Computed values

* H-transfer step from adsorbed CH2C(C)C(CH3)CO to the Ru(10-15) surface, CH2C(C)C(CH3)CO* → CHC(C)C(CH3)CO* + H*: harmonic transition-state theory on optB88-vdW//rev-vdW-DF2 (remark: the same calculation in rev-vdW-DF2 missed its lab check on barriers; the barrier may be far too high, as the path may not begin at the reactant's lowest pose) log10 of the forward rate constant in s⁻¹ at 200 °C 5.9, log10 of the forward rate constant in s⁻¹ at 300 °C 7.3, log10 of the forward rate constant in s⁻¹ at 400 °C 8.4, log10 of the reverse reaction rate per site in s⁻¹ at unit coverages and 300 °C 6.5